indium zinc oxide (amorphous, 2 In per 1 Zn), Zn atom (neighbours O at 1.87, 1.95 and 2.16 Å; H at 1.60 Å; nearest metal Zn at 2.61 Å; 1.6 Å from the defect) at an O vacancy holding two H (charge 0; as two H on metals; the missing O was bonded to 1 In and 2 Zn; nearest metals Zn at 2.0 Å, In at 2.1 Å, Zn at 2.3 Å, In at 3.4 Å and In at 3.4 Å) | DFT (r2SCAN) (remark: not checked against measurements; a learned potential made the glass; with the core hole its sign may differ) | initial-state zinc 1s core-electron binding energy minus its mean value in the film without defects 0.75 eV | Zn 1s binding energy shift without final-state effects, relative to the same atom in the absence of the defect 0.50 eV
amorphous In-Zn oxide (In:Zn = 1:2), Zn atom (bonded to 4 O; 1.72 Å from the defect) at an O vacancy (charge +2; the missing O was bonded to 2 In and 2 Zn; nearest metals Zn at 1.7 Å, In at 2.2 Å, In at 2.3 Å, Zn at 2.9 Å and Zn at 3.2 Å) | DFT (r2SCAN) (remark: not checked against measurements; a learned potential made the glass; without the cell's charged background, about 0.2 eV higher per unit of positive charge; with the core hole its sign may differ) | initial-state zinc 1s core-electron binding energy minus its mean value in the film without defects 0.24 eV | Zn 1s binding energy shift without final-state effects, relative to the same atom in the absence of the defect -0.06 eV
gallium zinc oxide (amorphous, 1 Ga per 1 Zn), Zn atom (bonded to 4 O; 3.74 Å from the defect) at an O vacancy holding one H (charge +1; as H on metal; the missing O was bonded to 1 Ga and 2 Zn; nearest metals Zn at 1.6 Å, Zn at 1.9 Å, Ga at 2.8 Å, Ga at 3.2 Å and Ga at 3.4 Å) | DFT (r2SCAN) (remark: not checked against measurements; a learned potential made the glass; includes a lasting rearrangement of the glass; without the cell's charged background, about 0.2 eV higher per unit of positive charge; with the core hole its sign may differ) | initial-state zinc 1s core-electron binding energy minus its mean value in the film without defects 0.26 eV | Zn 1s binding energy shift without final-state effects, relative to the same atom in the absence of the defect 0.15 eV
amorphous phase of In-Ga-Zn-O with 5:1:6 cation stoichiometry, Zn atom (bonded to 3 O and 1 H; to 4 O without the defect; 1.75 Å from the defect) at an O vacancy holding one H (charge +1; as H on metal; the missing O was bonded to 4 Zn; nearest metals Zn at 1.9 Å, Zn at 1.9 Å, Zn at 1.9 Å, Zn at 2.2 Å and Ga at 3.4 Å) | DFT (r2SCAN) (remark: not checked against measurements; a learned potential made the glass; without the cell's charged background, about 0.2 eV higher per unit of positive charge; with the core hole its sign may differ) | initial-state zinc 1s core-electron binding energy minus its mean value in the film without defects 0.88 eV | Zn 1s binding energy shift without final-state effects, relative to the same atom in the absence of the defect 0.82 eV
amorphous phase of In-Ga-Zn-O with 5:1:3 cation stoichiometry, Zn atom (bonded to 4 O; 3.87 Å from the defect) at an O vacancy holding two H (charge +2; as one H on metal and a hydroxyl; the missing O was bonded to 2 In, 1 Ga and 1 Zn; nearest metals In at 2.2 Å, Zn at 2.2 Å, In at 2.3 Å, Ga at 2.3 Å and In at 3.4 Å) | DFT (r2SCAN) (remark: not checked against measurements; a learned potential made the glass; without the cell's charged background, about 0.2 eV higher per unit of positive charge; with the core hole its sign may differ) | initial-state zinc 1s core-electron binding energy minus its mean value in the film without defects 0.38 eV | Zn 1s binding energy shift without final-state effects, relative to the same atom in the absence of the defect 0.04 eV
gallium zinc oxide (amorphous, 1 Ga per 5 Zn), Zn atom (bonded to 5 O; to 4 O without the defect; 2.73 Å from the defect) at interstitial H (charge -1; as a hydroxyl; nearest metals Zn at 2.4 Å, Zn at 2.6 Å, Zn at 2.7 Å, Zn at 2.7 Å and Zn at 2.7 Å) | DFT (r2SCAN) (remark: not checked against measurements; a learned potential made the glass; metals trap two of the electrons, and in HSE06 such forms are almost never as stable as charge +1; includes a lasting rearrangement of the glass; without the cell's charged background, about 0.2 eV higher per unit of positive charge; with the core hole its sign may differ) | initial-state zinc 1s core-electron binding energy minus its mean value in the film without defects -0.20 eV | Zn 1s binding energy shift without final-state effects, relative to the same atom in the absence of the defect -0.13 eV
amorphous phase of In-Ga-Zn-O with 2:1:3 cation stoichiometry, Zn atom (bonded to 4 O; 3.64 Å from the defect) at an O vacancy (charge 0; the missing O was bonded to 2 In and 2 Zn; nearest metals In at 1.3 Å, Zn at 2.1 Å, In at 2.4 Å, Zn at 3.1 Å and Zn at 3.1 Å) | DFT (r2SCAN) (remark: not checked against measurements; a learned potential made the glass; with the core hole its sign may differ) | initial-state zinc 1s core-electron binding energy minus its mean value in the film without defects 0.16 eV | Zn 1s binding energy shift without final-state effects, relative to the same atom in the absence of the defect 0.24 eV
amorphous phase of In-Ga-Zn-O with 1:1:2 cation stoichiometry, Zn atom (neighbours O at 1.90, 1.96 and 2.00 Å; H at 1.64 Å; nearest metal Zn at 2.70 Å; 1.64 Å from the defect) at an O vacancy with one H 3.1 Å away (charge -1; as H on metal; the missing O was bonded to 1 In, 1 Ga and 2 Zn; the metals nearest to the vacant site are In at 1.7 Å, In at 2.1 Å, Zn at 2.2 Å, Ga at 2.7 Å and Zn at 3.2 Å) | DFT (r2SCAN) (remark: not checked against measurements; a learned potential made the glass; metals trap two of the electrons, and in HSE06 such forms are almost never as stable as charge +1; includes a lasting rearrangement of the glass; without the cell's charged background, about 0.2 eV higher per unit of positive charge; with the core hole its sign may differ) | initial-state zinc 1s core-electron binding energy minus its mean value in the film without defects 0.27 eV | Zn 1s binding energy shift without final-state effects, relative to the same atom in the absence of the defect 0.09 eV
amorphous Ga-Zn oxide (Ga:Zn = 2:1), Zn atom (bonded to 4 O; 3.55 Å from the defect) at an O vacancy with one H 2.8 Å away (charge -1; as H on metal; the missing O was bonded to 2 Ga and 1 Zn; the metals nearest to the vacant site are Ga at 1.5 Å, Ga at 1.5 Å, Zn at 2.6 Å, Ga at 3.5 Å and Zn at 3.5 Å) | DFT (r2SCAN) (remark: not checked against measurements; a learned potential made the glass; metals trap two of the electrons; without the cell's charged background, about 0.2 eV higher per unit of positive charge; with the core hole its sign may differ) | initial-state zinc 1s core-electron binding energy minus its mean value in the film without defects -0.23 eV | Zn 1s binding energy shift without final-state effects, relative to the same atom in the absence of the defect 0.15 eV
amorphous InGaZnO4, Zn atom (with a share of the trapped electrons; neighbours O at 2.01, 2.09, 2.30 and 2.31 Å; nearest metal Ga at 2.40 Å; 1.72 Å from the defect) at an O vacancy holding one H (charge -1; as H on metal; the missing O was bonded to 1 In, 1 Ga and 1 Zn; nearest metals Ga at 1.7 Å, Zn at 1.7 Å, In at 2.4 Å, Ga at 2.6 Å and In at 2.9 Å) | DFT (r2SCAN) (remark: not checked against measurements; a learned potential made the glass; it may ionize in a larger cell; metals trap two of the electrons, and in HSE06 such forms are almost never as stable as charge +1; without the cell's charged background, about 0.2 eV higher per unit of positive charge; with the core hole its sign may differ) | initial-state zinc 1s core-electron binding energy minus its mean value in the film without defects 0.35 eV | Zn 1s binding energy shift without final-state effects, relative to the same atom in the absence of the defect 0.23 eV
indium zinc oxide (amorphous, 1 In per 5 Zn), Zn atom (bonded to 4 O; 3.29 Å from the defect) at an O vacancy (charge +2; the missing O was bonded to 4 Zn; nearest metals Zn at 1.7 Å, Zn at 2.4 Å, Zn at 2.7 Å, Zn at 2.9 Å and In at 3.1 Å) | DFT (r2SCAN) (remark: not checked against measurements; a learned potential made the glass; includes a lasting rearrangement of the glass; without the cell's charged background, about 0.2 eV higher per unit of positive charge; with the core hole its sign may differ) | initial-state zinc 1s core-electron binding energy minus its mean value in the film without defects 0.11 eV | Zn 1s binding energy shift without final-state effects, relative to the same atom in the absence of the defect -0.05 eV
amorphous phase of In-Ga-Zn-O with 1:3:6 cation stoichiometry, Zn atom (bonded to 3 O; to 4 O without the defect; 2.32 Å from the defect) at interstitial H (charge -1; as a hydroxyl; nearest metals Zn at 2.3 Å, Zn at 2.3 Å, Zn at 2.6 Å, Zn at 2.7 Å and In at 2.8 Å) | DFT (r2SCAN) (remark: not checked against measurements; a learned potential made the glass; metals trap two of the electrons, and in HSE06 such forms are almost never as stable as charge +1; without the cell's charged background, about 0.2 eV higher per unit of positive charge; with the core hole its sign may differ) | initial-state zinc 1s core-electron binding energy minus its mean value in the film without defects 0.68 eV | Zn 1s binding energy shift without final-state effects, relative to the same atom in the absence of the defect 0.90 eV
amorphous phase of In-Ga-Zn-O with 3:1:1 cation stoichiometry, Zn atom (bonded to 4 O; 3.73 Å from the defect) at interstitial H (charge -1; as a hydroxyl; nearest metals Ga at 2.4 Å, Ga at 2.4 Å, In at 3.0 Å, In at 3.0 Å and Zn at 3.3 Å) | DFT (r2SCAN) (remark: not checked against measurements; a learned potential made the glass; metals trap two of the electrons, and in HSE06 such forms are almost never as stable as charge +1; includes a lasting rearrangement of the glass; without the cell's charged background, about 0.2 eV higher per unit of positive charge; with the core hole its sign may differ) | initial-state zinc 1s core-electron binding energy minus its mean value in the film without defects -0.09 eV | Zn 1s binding energy shift without final-state effects, relative to the same atom in the absence of the defect 0.02 eV
indium zinc oxide (amorphous, 1 In per 3 Zn), Zn atom (bonded to 3 O and 1 H; to 3 O without the defect; 1.72 Å from the defect) at interstitial H (charge -1; as H on metal; nearest metals Zn at 1.6 Å, Zn at 1.7 Å, In at 3.0 Å, Zn at 3.0 Å and In at 3.1 Å) | DFT (r2SCAN) (remark: not checked against measurements; a learned potential made the glass; the structure isn't a minimum in HSE06; usually not the lowest form at this charge; without the cell's charged background, about 0.2 eV higher per unit of positive charge; with the core hole its sign may differ) | initial-state zinc 1s core-electron binding energy minus its mean value in the film without defects 0.52 eV | Zn 1s binding energy shift without final-state effects, relative to the same atom in the absence of the defect -0.39 eV
amorphous phase of In-Ga-Zn-O with 3:1:2 cation stoichiometry, Zn atom (bonded to 4 O; to 5 O without the defect; 3.70 Å from the defect) at an O vacancy with one H 3.3 Å away (charge -1; as H on metal; the missing O was bonded to 3 In and 1 Zn; the metals nearest to the vacant site are In at 1.7 Å, In at 2.1 Å, In at 2.5 Å, In at 2.7 Å and Zn at 3.7 Å) | DFT (r2SCAN) (remark: not checked against measurements; a learned potential made the glass; it may ionize in a larger cell; metals trap two of the electrons, and in HSE06 such forms are almost never as stable as charge +1; without the cell's charged background, about 0.2 eV higher per unit of positive charge; with the core hole its sign may differ) | initial-state zinc 1s core-electron binding energy minus its mean value in the film without defects -0.18 eV | Zn 1s binding energy shift without final-state effects, relative to the same atom in the absence of the defect 0.02 eV
amorphous phase of In-Ga-Zn-O with 1:2:1 cation stoichiometry, Zn atom (bonded to 4 O; to 5 O without the defect; 2.86 Å from the defect) at interstitial H (charge -1; as H on metal; nearest metals Ga at 1.6 Å, In at 2.1 Å, Zn at 2.9 Å, Zn at 3.4 Å and Zn at 3.4 Å) | DFT (r2SCAN) (remark: not checked against measurements; a learned potential made the glass; usually not the lowest form at this charge; includes a lasting rearrangement of the glass; without the cell's charged background, about 0.2 eV higher per unit of positive charge; with the core hole its sign may differ) | initial-state zinc 1s core-electron binding energy minus its mean value in the film without defects -0.20 eV | Zn 1s binding energy shift without final-state effects, relative to the same atom in the absence of the defect 0.11 eV
amorphous In-Zn oxide (In:Zn = 1:1), Zn atom (with a share of the trapped electrons; neighbours O at 1.94 and 1.99 Å; H at 1.88 Å; nearest metal Zn at 2.76 Å; 1.88 Å from the defect) at an O vacancy holding one H (charge -1; as H on metal; the missing O was bonded to 1 In and 2 Zn; nearest metals Zn at 1.8 Å, In at 2.4 Å, Zn at 2.4 Å, In at 3.4 Å and Zn at 3.7 Å) | DFT (r2SCAN) (remark: not checked against measurements; a learned potential made the glass; it may ionize in a larger cell; metals trap two of the electrons, and in HSE06 such forms are almost never as stable as charge +1; without the cell's charged background, about 0.2 eV higher per unit of positive charge; with the core hole its sign may differ) | initial-state zinc 1s core-electron binding energy minus its mean value in the film without defects 0.70 eV | Zn 1s binding energy shift without final-state effects, relative to the same atom in the absence of the defect 0.98 eV
amorphous phase of In-Ga-Zn-O with 1:3:2 cation stoichiometry, Zn atom (bonded to 4 O; 3.89 Å from the defect) at interstitial H (charge -1; as H on metal; nearest metals Zn at 1.6 Å, Ga at 1.9 Å, Ga at 2.7 Å, Zn at 2.7 Å and Zn at 3.6 Å) | DFT (r2SCAN) (remark: not checked against measurements; a learned potential made the glass; usually not the lowest form at this charge; without the cell's charged background, about 0.2 eV higher per unit of positive charge; with the core hole its sign may differ) | initial-state zinc 1s core-electron binding energy minus its mean value in the film without defects -0.17 eV | Zn 1s binding energy shift without final-state effects, relative to the same atom in the absence of the defect -0.20 eV
gallium zinc oxide (amorphous, 1 Ga per 2 Zn), Zn atom (with a share of the trapped electrons; neighbours O at 1.94, 2.08 and 2.15 Å; nearest metal Zn at 2.46 Å; 4.96 Å from the defect) at interstitial H (charge -1; as a hydroxyl; nearest metals Zn at 2.4 Å, Zn at 2.4 Å, Zn at 2.7 Å, Zn at 2.9 Å and Ga at 3.3 Å) | DFT (r2SCAN) (remark: not checked against measurements; a learned potential made the glass; metals trap two of the electrons, and in HSE06 such forms are almost never as stable as charge +1; includes a lasting rearrangement of the glass; without the cell's charged background, about 0.2 eV higher per unit of positive charge; with the core hole its sign may differ) | initial-state zinc 1s core-electron binding energy minus its mean value in the film without defects 0.70 eV | Zn 1s binding energy shift without final-state effects, relative to the same atom in the absence of the defect 0.67 eV
indium zinc oxide (amorphous, 5 In per 1 Zn), Zn atom (bonded to 4 O; 3.56 Å from the defect) at an O vacancy holding one H (charge +1; as H on metal; the missing O was bonded to 4 In; nearest metals In at 2.0 Å, In at 2.4 Å, In at 2.4 Å, In at 2.9 Å and In at 3.4 Å) | DFT (r2SCAN) (remark: not checked against measurements; a learned potential made the glass; without the cell's charged background, about 0.2 eV higher per unit of positive charge; with the core hole its sign may differ) | initial-state zinc 1s core-electron binding energy minus its mean value in the film without defects -0.20 eV | Zn 1s binding energy shift without final-state effects, relative to the same atom in the absence of the defect -0.02 eV
amorphous phase of In-Ga-Zn-O with 2:1:2 cation stoichiometry, Zn atom (bonded to 4 O; 3.63 Å from the defect) at an O vacancy (charge +2; the missing O was bonded to 1 In, 1 Ga and 1 Zn; nearest metals Ga at 1.9 Å, Zn at 2.0 Å, In at 2.6 Å, Ga at 3.3 Å and Ga at 3.3 Å) | DFT (r2SCAN) (remark: not checked against measurements; a learned potential made the glass; includes a lasting rearrangement of the glass; without the cell's charged background, about 0.2 eV higher per unit of positive charge; with the core hole its sign may differ) | initial-state zinc 1s core-electron binding energy minus its mean value in the film without defects -0.12 eV | Zn 1s binding energy shift without final-state effects, relative to the same atom in the absence of the defect 0.27 eV
amorphous phase of In-Ga-Zn-O with 1:4:1 cation stoichiometry, Zn atom (bonded to 5 O and 1 H; to 5 O without the defect; 1.91 Å from the defect) at interstitial H (charge -1; as H on metal; nearest metals Ga at 1.7 Å, Zn at 1.9 Å, Ga at 2.5 Å, Ga at 2.6 Å and Ga at 3.2 Å) | DFT (r2SCAN) (remark: not checked against measurements; a learned potential made the glass; usually not the lowest form at this charge; without the cell's charged background, about 0.2 eV higher per unit of positive charge; with the core hole its sign may differ) | initial-state zinc 1s core-electron binding energy minus its mean value in the film without defects -0.26 eV | Zn 1s binding energy shift without final-state effects, relative to the same atom in the absence of the defect -0.14 eV
gallium zinc oxide (amorphous, 5 Ga per 1 Zn), Zn atom (bonded to 5 O; 2.58 Å from the defect) at interstitial H (charge -1; as a hydroxyl; nearest metals Ga at 2.5 Å, Ga at 2.5 Å, Ga at 2.5 Å, Zn at 2.6 Å and Ga at 3.2 Å) | DFT (r2SCAN) (remark: not checked against measurements; a learned potential made the glass; metals trap two of the electrons; without the cell's charged background, about 0.2 eV higher per unit of positive charge; with the core hole its sign may differ) | initial-state zinc 1s core-electron binding energy minus its mean value in the film without defects 0.02 eV | Zn 1s binding energy shift without final-state effects, relative to the same atom in the absence of the defect -0.04 eV